First-principles data

| Crystal | System | Method | Calculated band gap [eV] |
|---|---|---|---|
| AgAuCaSr | (110) slab, about 8 Å thick, with Hg for the outermost Ag | PBEsol | 0.00 |